{"compound": "(111) SrTiO3/CaZrO3 perovskite SL", "system": "2/2 cation-layer stacking, stress-free", "method": "r2SCAN+rVV10", "remark": "not checked against measurements", "formation energy relative to 0.5 perovskite SrTiO3 + 0.5 perovskite CaZrO3 [meV per formula unit]": 133.0}